Calculated properties

formula & symmetry & case & theory & remark & result \\
\hline
C$_8$H$_7$EuO$_9$S & P-1 & - & r²SCAN+rVV10 & - & monolayer EA 6.48 eV; net magnetic moment of the monolayer 6 μB per formula unit; layer thickness z$_{max}$ − z$_{min}$ from atomic coordinates 8.86 angstrom; center-to-center distance between adjacent layers in the bulk 8.70 angstrom; minimum interatomic separation between neighbouring layers 1.84 angstrom \\
K2PO3F & Pnma & (100) surface, ending in K over F, from the bulk band edges & hybrid DFT (HSE06) & - & conduction band minimum below the vacuum level -0.77 eV \\
Zn2TeSe & P3m1 & (10-10) surface, ending in ZnSe over ZnTe, from the bulk band edges & r²SCAN+rVV10 & - & ionization potential 5.33 eV \\
Hf5Ge3 & P63/mcm & (10-10) surface, ending in Ge over Hf & DFT (r2SCAN) & - & change in distance of the outermost Ge atoms from the slab midplane on relaxation 0.03 angstrom \\
(10-1) Ca$_3$Ge$_2$As$_4$ surface & P2$_1$/c & Ge-terminated, with Ge and CaAs$_2$ beneath & DFT (r2SCAN) & - & E$_{surf}$ 0.54 J m-2 \\
bixbyite Sc$_2$O$_3$ & Ia-3 & interstitial S diffusion, q = -2 & DFT (r2SCAN) & In r2SCAN a form with the displaced host atom further from the guest, or the host further rearranged, lies up to 1.1 eV below the lowest compact form & 3D migration barrier 1.68 eV \\
BaPt2S3 & P41212 & self-trapped electron & DFT (r2SCAN) & no self-trapped carrier was found & self-trapping energy 0.00 eV \\
(10-10) BiAlIrO$_6$ surface & P-31c & terminated by Al (out of AlIr), with a half-occupied layer of O, a half-occupied layer of O, Ir (out of AlIr) and Bi$_2$O$_4$ beneath & DFT (r2SCAN) & - & vacuum work function 6.19 eV \\
LuTa3O9 & P21/m & (001) surface, ending in 2 O over Lu & DFT (r2SCAN) & - & occupied surface-state level above the bulk VBM 0.51 eV; azimuthally averaged tensile surface stress -2.8 N/m \\
α-Li$_3$AlF$_6$ & - & Mg-on-Al substitution, in the growth that favours it most & r²SCAN with HSE06 band edges & further charges may be stable & charge-state 0 formation energy (E$_F$ at the VB maximum) 0.65 eV; charge-state -1 formation energy (E$_F$ at the VB maximum) 3.97 eV \\
Pa$_3$Rh$_3$Sb$_4$ & I-43d & Ge-on-Sb substitution & r²SCAN with HSE06 band edges & - & (0/-1) thermodynamic transition level above the valence band edge 0.01 eV; (0/-1) thermodynamic transition level below the conduction band edge 0.90 eV \\
(010) CuMgVO$_4$ surface & Cmcm & terminated by 2 O, with Cu beneath, from the bulk band edges & hybrid DFT (HSE06) & - & conduction band minimum below the vacuum level 4.12 eV \\
ordered Ba$_{1.5}$Sr$_{1.5}$SbN & P6$_3$/mmc & Pr-on-Sr substitution & r²SCAN+rVV10 with HSE06 band edges & 4f levels left out & (+1/0) thermodynamic transition level above the valence band edge 1.22 eV; (+1/0) thermodynamic transition level below the conduction band edge 0.12 eV \\
TbZrSb & I4/mmm & (103) surface, ending in half a plane of Zr over Sb & r²SCAN+rVV10 & - & E$_{surf}$ 1.63 J m-2 \\
Cs$_2$HgF$_4$ & I4/mmm & neutral vacancy on the Cs sublattice, Cs-rich & DFT (r2SCAN) & - & defect formation energy 5.33 eV \\
Zr6O11 & Pmm2 & (100) surface, ending in ZrO2 (out of Zr3O6) over Zr3O5, from the bulk band edges & hybrid DFT (HSE06) & - & conduction band minimum below the vacuum level 2.24 eV \\
pyrochlore Sc$_2$Si$_2$O$_7$ & - & Mg-on-Sc substitution & r²SCAN with HSE06 band edges & further charges may be stable & E$_{ZPL}$ (electron capture, initial charge 0) 4.71 eV; Franck–Condon relaxation energy on electron trapping by the 0 charge state 1.23 eV; avg. phonon energy (e⁻ capture at q = 0) 76 meV; lower-bound estimate of the Huang–Rhys parameter S for electron trapping in charge state 0 16.2; classical CC-diagram barrier to nonradiative electron trapping by a defect of charge 0 2.48 eV; free-to-bound emission peak (radiative electron capture, initial q = 0) 3.48 eV \\
monoclinic ZrO$_2$ & - & Zr vacancy hopping, q = -4 & CCSD(T) embedded in RPA+ & not checked against measurements & E$_m$ (shortest jump, 3.35 Å) 2.15 eV \\
ZnTe & - & Cl-on-Te substitution next to a P-on-Te substitution & hybrid DFT (HSE06) & the host may rearrange around Cl_Te–P_Te(-2); shallow levels aren't counted & most negative stable charge state -2 e \\
cubic BiMn$_7$O$_{12}$ & - & - & DFT (r2SCAN) & - & computed band gap E$_g$ 0.00 eV \\
Zr3Sn2Se8 & C2/m & Sn on Se's site, site 4i at 0.11 0 0.4, in the growth that favours it most & r²SCAN+rVV10 with HSE06 band edges & further charges may be stable & charge-state -2 formation energy (E$_F$ at the VB maximum) 3.58 eV \\
zinc-blende BN & - & interstitial Ti diffusion, q = +2 & RPA+ on HSE06's orbitals & this method missed its lab check & 3D migration barrier 0.85 eV \\
wurtzite BeO & P63mc & F on O's site next to F on O's site & hybrid DFT (HSE06) & F_O–F_O(-4) may not be converged; the host may rearrange around F_O–F_O(-4); some electrons of F_O(-3) may be the host's own & pairing energy for n-type limit, E$_F$ = E$_c$ (positive = bound) -0.12 eV \\
CrVO4-type InPO$_4$ & Cmcm & vacancy on the In sublattice, in the growth that favours it most & r²SCAN with HSE06 band edges & further charges may be stable & charge-state +1 formation energy (E$_F$ at the VB maximum) 6.70 eV; charge-state -1 formation energy (E$_F$ at the VB maximum) 7.16 eV; charge-state -2 formation energy (E$_F$ at the VB maximum) 8.37 eV; charge-state -3 formation energy (E$_F$ at the VB maximum) 11.33 eV \\